DFT results

InGaS2 (indium gallium sulfide), ultrathin sheet, +3% biaxial strain in its plane by PW91 (remark: doubtful) => ionization potential 6.21 eV
GeSe, sheet, +3% biaxial strain in its plane by RPBE => ionization potential 4.53 eV
WMoSe4 (tungsten molybdenum selenide), ultrathin sheet, -0.5% biaxial strain in its plane by HSE06 => ionization potential 5.58 eV
Ge3Se4Sn, ultrathin sheet, +1.6% biaxial strain in its plane by PBE+SOC (remark: doubtful) => ionization potential 4.63 eV
PdPtS2Se2, ultrathin sheet by HSE06 => ionization potential 6.14 eV
WTe2 (tungsten telluride), ultrathin sheet, +3% biaxial strain in its plane by WC => ionization potential 4.82 eV
PbS (lead sulfide), ultrathin sheet by PBE => ionization potential 4.49 eV
Ge2SSe, ultrathin sheet, -1% biaxial strain in its plane by PBE (remark: doubtful) => ionization potential 4.20 eV
InS (indium sulfide), ultrathin sheet, +2.4% biaxial strain in its plane by PBEsol => ionization potential 6.26 eV
MoTe2 (molybdenum telluride), ultrathin sheet, +4.8% uniaxial strain along a shortest lattice vector, other dimensions held by PBEsol => ionization potential 5.04 eV
BiSbSeTe2, sheet, +3.2% uniaxial strain in its plane, at right angles to a shortest lattice vector, other dimensions held by HSE06@PBE (remark: doubtful) => ionization potential 5.60 eV
GaAlO3 (gallium aluminum oxide), ultrathin sheet by HSEsol (remark: doubtful) => ionization potential 9.79 eV
Mo2SSe3, ultrathin sheet, +3% uniaxial strain along a shortest lattice vector, other dimensions held by PBE (remark: doubtful) => ionization potential 5.32 eV
InSSbTe2, ultrathin sheet, on the lattice of BiSbSTe2 by HSE06 (remark: doubtful) => ionization potential 6.00 eV
CrCl3 (chromium chloride), ultrathin sheet, on the lattice of CrBr3 by HSEsol => ionization potential 8.57 eV
Bi4GeSnTe8, ultrathin sheet by rev-vdW-DF2 => ionization potential 5.06 eV
GeSe2, ultrathin sheet, on the lattice of HfSe2 by PW91 => ionization potential 5.95 eV
CaCdCl4 (calcium cadmium chloride), ultrathin sheet, -3% uniaxial strain in its plane, at right angles to a shortest lattice vector by r2SCAN => ionization potential 8.47 eV
GeInSbTe4, sheet by LDA (remark: doubtful) => ionization potential 5.45 eV
Ga6SSe2Te3, ultrathin sheet, +3% biaxial strain in its plane by HSE06@PBE (remark: doubtful) => ionization potential 5.99 eV
GeO, ultrathin sheet by r2SCAN => ionization potential 5.88 eV
PtS2Se2Zr, ultrathin sheet, +1.6% biaxial strain in its plane by PBEsol (remark: doubtful) => ionization potential 5.96 eV
Sb2SeTe2, ultrathin sheet, +3.6% biaxial strain in its plane by r2SCAN+D3(BJ) (remark: doubtful) => ionization potential 5.29 eV
Bi4TeSe5, sheet by PBEsol (remark: doubtful) => ionization potential 5.90 eV